Computed values

TaRhB3 (space group Cmcm) / r2SCAN / elastic constant (C44): 172 GPa / elastic constant (C55): 187 GPa / elastic constant (C66): 176 GPa